DFT results

According to r2SCAN+rVV10, a neutral Te atom on Si's site in clean strained Si(001)-(2×1), ε_∥ = −1.5% (2.29 nm² supercell) (remark: this method missed its lab check; its electronic state is in doubt; may include the trapping of the dopant's carrier) has a segregation energy from the ninth atomic layer to the fourth atomic layer (between the dimer rows) (negative if favourable) of -0.61 eV.